First-principles data

| Compound | Symmetry | Case | Functional | Remark | Formation enthalpy [eV] |
|---|---|---|---|---|---|
| V2CoGa | P4/mmm | neutral Ga vacancy, 32-atom cell, from the pure elements | HSE06 | doubtful: it includes the strain energy of another functional's geometry | 3.30 |
| Hf2ZrTiN2 | Amm2 | neutral hafnium vacancy defect (Vac_Hf), vs. pure elements, 24 atoms/cell | r²SCAN | - | 3.84 |